First-principles data

CoCrV2O8 [C2/m] was studied in r²SCAN, where its net spin moment equals 0.08 μB/atom.
Within WC, Na2MgSn intermetallic [No. 194] (remark: without LO-TO splitting) is found to have an ω_max(Γ) of 257 cm-1.
Within PBE, K2TaNbO6 [R3m] (+3% biaxial strain in the (0001) plane) is found to have a ΔE vs. the undeformed cell of 17.91 meV atom⁻¹ and a half-trace of the in-plane stress tensor (compression negative) of 7.097 GPa.
Within PBEsol, YInN2 [C2/m] is found to have a computed band gap of 0.56 eV.
LiBiNb2O6 (lithium bismuth niobium oxide) [No. 123] was studied in PBE, where its ρ_calc equals 6.324 g/cm3, its mean nearest-neighbour distance equals 2.166 Å, its a-axis lattice constant equals 4.009 Å, its lattice parameter c equals 8.134 Å and its mean distance between the niobium site and the 6 closest atoms equals 2.014 Å.
Within PBEsol, Au2PbPSb [No. 38] (uniaxial strain ε = +1.2% along [010]) is found to have an a-axis lattice constant of 11.92 Å, a lattice parameter b of 3.562 Å, a lattice parameter c of 11.98 Å, a ρ_calc of 9.848 g/cm3, a mean nearest-neighbour distance of 2.487 Å and a minimum first-shell coordination distance d_min of Sb of 2.490 Å.
Cr2Tl [I4/mmm] (+0.5% uniaxial strain along [001]) was studied in SevenNet-0 (machine-learned potential) (remark: without LO-TO splitting), where its ω_max(Γ) equals 197 cm-1.
Within HSE06, TiSi2O6 [No. 21] (in the unit cell of GeSi2O6) is found to have a computed direct gap E_g,dir of 6.473 eV.